Simulation summary

r2SCAN+D3(BJ) run on trigonal hafnium tin telluride (HfSn₂Te₆) [P-3m1] finished: lattice parameter a = 4.063 angstrom, c = 20.29 angstrom, theoretical density = 6.764 g/cm^3, avg. NN distance r_NN = 2.925 angstrom, distance from tellurium to the closest atom in its first coordination shell = 2.901 angstrom, maximum first-shell bond length around tellurium = 2.939 angstrom
DFT-PBEsol run on rhombohedral titanium nickel silicide (TiNiSi₄) [R-3m], -0.75% [11-20] uniaxial strain finished: atomic volume = 14.4 A^3/atom